First-principles data

r2SCAN+D3(BJ)-ATM run on Rb3CuI2 in Immm, +1% biaxial strain in the (001) plane finished: strain energy = 0.546 meV/atom, mean biaxial stress (tension positive) = 0.182 GPa
vdW-DF2 run on PbMg₂SiSb₄ in I4̄, no. 82, -1.6% biaxial strain in the (001) plane finished: strain energy = 2.525 meV/atom, mean biaxial stress (tension positive) = -0.697 GPa
DFT (r2SCAN) run on lime (CaO), +0.8% uniaxial strain along [110] finished: strain energy = 0.536 meV/atom, uniaxial stress (+ tensile, − compressive) = 1.553 GPa
MACE-MPA-0 (machine-learned potential) run on Ru₂SrS₄O₂ in C2, no. 5, -1% biaxial strain in the (001) plane (remark: doubtful: it relaxed to a cell whose proportions differ from the given one's by over 8%) finished: strain energy = 0.292 meV/atom, mean biaxial stress (tension positive) = -0.213 GPa
GFN1-xTB (tight binding) run on Pb₄SSe₂Te in P2/m, no. 10, -1.6% biaxial strain in the (001) plane finished: strain energy = 3.448 meV/atom, mean biaxial stress (tension positive) = -1.309 GPa
PET-OMAD-S (machine-learned potential) run on PtSn₂HfS₈ in C2/m, no. 12, +3% biaxial strain in the (100) plane finished: strain energy = 7.023 meV/atom, mean biaxial stress (tension positive) = 1.590 GPa
r2SCAN+D3(BJ) run on InAlN₂ in P4̄m2, no. 115, +3% uniaxial strain along [100] finished: strain energy = 7.896 meV/atom, uniaxial stress (+ tensile, − compressive) = 6.521 GPa
r2SCAN+SOC run on AgCNS in R3m, +0.5% uniaxial strain along [1-100] finished: strain energy = 0.013 meV/atom, uniaxial stress (+ tensile, − compressive) = 0.039 GPa
MEAM (force field) run on fcc Ir in Fm3̄m, no. 225, +1.6% uniaxial strain along [110], other dimensions held finished: strain energy = 7.460 meV/atom, uniaxial stress (+ tensile, − compressive) = 10.26 GPa
HISS run on Sn₃Ge₅ in P4̄m2, no. 115, +0.75% biaxial strain in the (110) plane finished: strain energy = 1.113 meV/atom, mean biaxial stress (tension positive) = 0.872 GPa
vdW-DF run on RhLiNa₂Cl₆ in R3, no. 146, +0.8% uniaxial strain along [0001] finished: strain energy = 0.114 meV/atom, uniaxial stress (+ tensile, − compressive) = 0.176 GPa
DFT (LDA) run on B1 TaC, +4.5% uniaxial strain along [110] (remark: doubtful) finished: strain energy = 31.07 meV/atom
DFT (r2SCAN) run on BNbO4 in F-43m, -1% biaxial strain in the (001) plane finished: strain energy = 1.389 meV/atom, mean biaxial stress (tension positive) = -1.218 GPa
PET-OMAD-S (machine-learned potential) run on CdMgSSe in P3m1, no. 156, -1.5% biaxial strain in the (0001) plane finished: strain energy = 2.991 meV/atom, mean biaxial stress (tension positive) = -1.284 GPa
PET-MAD-S 1.6 (machine-learned potential) run on Sb₂SO₆ in C2/c, no. 15, -0.75% biaxial strain in the (010) plane finished: strain energy = 0.264 meV/atom, mean biaxial stress (tension positive) = -0.398 GPa
PET-MAD-S 1.6 (machine-learned potential) run on ZrCdAg₂S₄ in I4̄2m, no. 121, -1.5% biaxial strain in the (100) plane finished: strain energy = 1.040 meV/atom, mean biaxial stress (tension positive) = -0.462 GPa
DFT (LDA) run on β-NaS, +3% biaxial strain in the (0001) plane, other dimensions held finished: strain energy = 8.591 meV/atom, mean biaxial stress (tension positive) = 2.394 GPa
PET-MAD-S 1.6 (machine-learned potential) run on PNO in I212121, -1% biaxial strain in the (010) plane finished: strain energy = 1.382 meV/atom, mean biaxial stress (tension positive) = -1.888 GPa
PET-OMat-S (machine-learned potential) run on 2H-SiC in P63mc, -0.8% uniaxial strain along [1-100] finished: strain energy = 0.972 meV/atom, uniaxial stress (+ tensile, − compressive) = -3.745 GPa
rev-vdW-DF2 run on AlBN₂ in Cm, no. 8, +1.5% biaxial strain in the (001) plane finished: strain energy = 6.229 meV/atom, mean biaxial stress (tension positive) = 7.340 GPa
PET-OMat-S (machine-learned potential) run on zinc blende BeSe in F4̄3m, no. 216, +4.5% shear strain between [001] and [110] finished: strain energy = 7.226 meV/atom, τ = 2.989 GPa
PET-OMat-S (machine-learned potential) run on NiV₂ in Fmmm, no. 69, +2% biaxial strain in the (010) plane finished: strain energy = 7.725 meV/atom, mean biaxial stress (tension positive) = 4.590 GPa
PET-OMat-S+D3(BJ) (machine-learned potential) run on PtNa₂I₆ in R3̄, no. 148, -1.5% uniaxial strain along [11-20] finished: strain energy = 0.517 meV/atom, uniaxial stress (+ tensile, − compressive) = -0.318 GPa
DFT (LDA) run on CaS₃ in Aea2, no. 41, -0.75% biaxial strain in the (001) plane finished: strain energy = 0.742 meV/atom, mean biaxial stress (tension positive) = -0.675 GPa